Computed values

Hf2ZrSnS8 [C2/m], ultrathin sheet, 3L by rVV10 -> electron affinity 5.8 eV
VSi2 [P3212], Bi substituting for V, 1 in 9 by HSE03+SOC -> density of states within about 0.4 eV of the Fermi level 0.320 states/eV per atom
Mg5Ni3O8 [R-3m], neutral Ni_Mg (site 1 of 3), calculated in a cell of 32 atoms by r²SCAN -> largest spin moment on one atom 1.644 μB
IrIn2O6 [P42/mnm] by MACE-MPA-0 (machine-learned potential) -> energy of formation -1.3 eV/atom
CaIrO3-type magnesium metagermanate, (110) slab, t_film = 10.8 Å by HSE06 -> electron affinity 3.4 eV
Sc4GaN3 [P63/mmc] by r2SCAN+SOC -> density of states within about 0.4 eV of the Fermi level 0.214 states/eV per atom
ordered Hf0.5Zr0.5Ir2 [F-43m] by r2SCAN+D3(BJ) -> density of states within about 0.4 eV of the Fermi level 0.898 states/eV per atom
TaAu2Cu, (110) thin film, ~8 Å thick, outermost Au replaced by Li by GGA-PBEsol -> mean distance to the nearest neighbour 2.574 Å, height between the outermost atoms 6.042 Å, distance from a replaced site to the nearest atom of the rest of the film 2.585 Å
SnGe2Si4 [C2] by HSE06 -> theoretical widest gap near the Fermi level 0.592 eV, theoretical gap between filled and empty levels 0.592 eV
Hg2Zn2S2TeSe [Cm] by r²SCAN -> volume 26 Å³/atom
V5IrGa2 [I4/mmm] by mBEEF (remark: doubtful: it includes the strain energy of another functional's geometry) -> energy of formation -0.3 eV/atom
Na2AuCoO4 [Amm2], N_O (5-fold site), site fraction 1/16 by HSE06 (remark: not the ground state) -> lattice constant a 5.646 Å, lattice constant b 3.681 Å, lattice constant c 11.12 Å, mean distance from the doped site to its 2 nearest neighbours 1.889 Å, change in volume per atom 0.576 %
CoNi7 [P-6m2], neutral Co_Ni (site 3 of 3), calculated in a cell of 24 atoms by HSE06 (remark: doubtful: the cells may be in different spin or electronic states, so their differences needn't come from the stated change) -> density of states within about 0.4 eV of the Fermi level 0.281 states/eV per atom, spin polarisation near the Fermi level -31.33 %, net spin moment of the cell 24.32 μB, largest spin moment on one atom 2.185 μB
PtSnTe [Pca21], (100) slab, t_film = 9.7 Å by GGA-PBEsol -> density of states within about 0.2 eV of the Fermi level 0.391 states/eV per atom
CaAu6Si2 [P4/mmm], Pt substituting for Au (14-fold site), 1 in 24 by r2SCAN+SOC -> density of states within about 0.4 eV of the Fermi level 0.269 states/eV per atom
Tl2O (thallium(I) oxide) [R-3m], ultrathin sheet, 1-layer slab by LDA -> hole mass (harmonic mean over directions) 0.211 m_e
ordered Hf0.5Ti0.5Ni [P21/m] by SevenNet-l3i5 (machine-learned potential) -> energy of formation -0.5 eV/atom
CaRuCuSi2, (100) thin film, ~8 Å thick, outermost Ca replaced by Mg by BLYP -> density of states within about 0.2 eV of the Fermi level 0.631 states/eV per atom
Ti4GaC2Se [P-6m2], (11-20) slab, t_film = 7.8 Å by GGA-PBEsol -> density of states within about 0.2 eV of the Fermi level 0.671 states/eV per atom
Ga2PAs [P4/mmm] by vdW-DF3-opt2 -> volume 18 Å³/atom
HfNb4N5 [I4/m] by SevenNet-l3i5 (machine-learned potential) -> volume 11 Å³/atom
ordered Sb2Se0.5Te2.5 [R3m], Sn_Sb (site 2 of 4), site fraction 1/16 by r2SCAN+D3(BJ) -> theoretical widest gap near the Fermi level 0.328 eV, theoretical gap between filled and empty levels 0.000 eV
AgAl [Fmm2] by MS-B86bl -> density of states within about 0.4 eV of the Fermi level 0.348 states/eV per atom
ZrTa2C3 [I4/mmm], (001) slab, t_film = 6.8 Å by r²SCAN -> work function 3.6 eV